DFT results

cubic Mo6RhCu (Pm-3) by BLYP -> DOS near EF (about ±0.2 eV) 1.060 states/eV per atom
CdSrBiAsO6 (R3) by HSE06 -> ρ_calc 7.367 g/cc, ⟨dNN⟩ 1.995 Å, cell parameter a 5.746 Å, lattice parameter c 13.71 Å, average nearest-neighbor distance at the 9-coordinate Cd site 2.665 Å
cubic ZrAgCu4 (F-43m) by HISS -> calculated E_gap 0.00 eV
tetragonal Sc3Ag2Zn (P4/mmm) by PBEsol -> DOS near EF (about ±0.2 eV) 0.856 states/eV per atom, G_VRH 38.44 GPa, Young's modulus (Voigt–Reuss–Hill average) 100.8 GPa, elastic stiffness constant C11 119.2 GPa, elastic stiffness constant C12 72.64 GPa, elastic stiffness constant C13 75.28 GPa
AgTlS (Pnma) by HSE06 -> calculated E_gap 1.09 eV
GaAlS2Se (Cm) by LDA -> calculated direct band gap 1.785 eV
Pb3SnO6 (R-3) by LDA -> frequency of the lowest Γ-point optical mode (negative values denote imaginary frequencies) 73.58 cm⁻¹
trigonal MgCa2F6 (P-31m), uniaxial strain ε = +1.5% along [0001] by GLLB-SC (remark: doubtful: the differences between the cells may be largely numerical noise or rounding) -> calculated direct band gap 12.68 eV
tetragonal SrCa2LaNi (P4/mmm), under biaxial strain of -1.5% in the (100) plane by r2SCAN+rVV10 -> DOS near EF (about ±0.2 eV) 0.713 states/eV per atom
monoclinic ScNb2Pt6Ni3 (C2/m) by PBEsol -> incompressibility 243 GPa
hexagonal Pb4Ta2O9 (P6_3/m) by SG4 (remark: doubtful) -> electron effective mass 1.10 m_e
orthorhombic CdZn4SeTe4 (Imm2) by r2SCAN -> harmonic mean of the directional hole effective masses 0.254 m_e
hexagonal Ti3Co2Ir3 (P-62m), uniaxial strain ε = -3.6% along [0001] by r2SCAN+SOC -> volume 13.4 Å3/atom
orthorhombic ZrGeO4 (Cmmm) by mBEEF -> harmonic mean of the directional hole effective masses 1.801 m_e
β-InSe, uniaxial strain ε = -1% along [1-100] by rVV10 -> frequency of the lowest Γ-point optical mode (negative values denote imaginary frequencies) 16.02 cm⁻¹
LuAl2GaN4 (Pmm2) by r2SCAN -> low-frequency dielectric constant 9.6
orthorhombic Ga2TaAsO8 (Cmmm), under biaxial strain of -3.6% in the (010) plane by DSH+SOC -> calculated direct band gap 4.909 eV
trigonal ZrHf2Se4Te2 (P3m1) by TM (remark: doubtful: it includes the strain energy of another functional's geometry) -> heat of formation -1.22 eV per atom
inverse spinel Cd2SnO4 (Imma) by r2SCAN -> ρ_calc 6.905 g/cc, ⟨dNN⟩ 2.113 Å, cell parameter a 6.411 Å, cell parameter along the b axis 6.457 Å, lattice parameter c 9.470 Å, closest interatomic contact involving tin 2.033 Å
Hf3Ti2In (Cmmm), at 1.5 GPa by r2SCAN -> frequency of the lowest Γ-point optical mode (negative values denote imaginary frequencies) 100.2 cm⁻¹
rhombohedral Ca2PdSe (R-3m) by PBEsol (remark: doubtful) -> harmonic mean of the directional hole effective masses 0.111 m_e
rhombohedral Ba2Mg3Si (R-3m) by LDA -> heat of formation -0.18 eV per atom
trigonal GeSi3 (P3m1) by r2SCAN -> cell parameter a 3.868 Å, lattice parameter c 19.19 Å, ρ_calc 3.144 g/cc, ⟨dNN⟩ 2.370 Å
Sc2S3 (R-3), at 1.5 GPa by r2SCAN+D3(BJ) (remark: without LO-TO splitting) -> highest Γ-point phonon frequency 370 cm⁻¹
LaHF2 (R3m) by optB88-vdW -> volume 13.1 Å3/atom
CdZn3Te4 (P-4m2) by PBEsol -> calculated E_gap 1.01 eV
hexagonal Co2Mn3O8 (P6_3mc) by PBEsol (remark: not the ground state) -> heat of formation -1.47 eV per atom
monoclinic Cu2CdGeSSe3 (Cm) by r2SCAN (remark: without LO-TO splitting) -> highest Γ-point phonon frequency 337 cm⁻¹
tetragonal BaGaAlSe4 (P4/nbm) by PBEsol -> incompressibility 30 GPa
monoclinic Mo2W2Se7S (Cm), uniaxial strain ε = -1.5% along [001] by rVV10 -> volume 20.8 Å3/atom
tetragonal CsRbCa2Bi2 (P4mm) by TPSS -> heat of formation -0.76 eV per atom
triclinic SnB2ZrS3O3 (P1) by r2SCAN -> heat of formation -1.74 eV per atom